[MS-B86bl] ZnPd3Cu2 (P-3m1, #164): electronic density of states near the Fermi level (within about 0.4 eV) = 0.282 states/eV per atom
[DFT (PBEsol)] TaAuCoCd (I-4m2, #119): electronic density of states near the Fermi level (within about 0.4 eV) = 0.613 states/eV per atom, spin polarization near EF = -18.23 %, largest local spin magnetic moment μ_spin = 1.031 μB
[WC] LaAuCuGaSn (P4/nmm), 1 + 1 superlattice (remark: doubtful: it includes the strain energy of another functional's geometry): E_f = -0.60 eV/atom
[r2SCAN meta-GGA] Hf2Rh3 (I4/mmm, #139): lattice constant a = 3.285 Å, unit-cell edge length c = 15.31 Å, ρ_calc = 13.38 g/cm³, avg. NN distance rNN = 2.688 Å, mean Rh–neighbor distance (14 nearest neighbors) = 2.970 Å
[HSE06 hybrid DFT] ordered SrCuAl0.5Ga0.5N (P21/m, #11), 2 + 2 superlattice: volume = 17.4 Å³ per atom
[HSE06 hybrid DFT] ordered MgS0.5Se0.25Te0.25 (P-4m2, #115): E_f = -1.35 eV/atom
[DFT-LDA] CoNiPdInSb (Pmm2, #25), 1 + 1 superlattice: electronic density of states near the Fermi level (within about 0.4 eV) = 0.783 states/eV per atom, spin polarization near EF = -1.79 %, largest local spin magnetic moment μ_spin = 0.081 μB
[TASK] ordered TiZn0.5Cd0.5Mg2 (P4/mmm, #123), 2 + 2 superlattice: electronic density of states near the Fermi level (within about 0.4 eV) = 0.725 states/eV per atom